DFT results

r2SCAN+U predicts that Bi2MgNiO6 (#14) (remark: has imaginary modes; without LO-TO splitting) has a maximum zone-center phonon frequency (no LO-TO splitting) of 532 1/cm.
r²SCAN predicts that Pb3Zn3(TeO6)(PO4)2 (P321) (remark: without LO-TO splitting) has a maximum zone-center phonon frequency (no LO-TO splitting) of 1063 1/cm.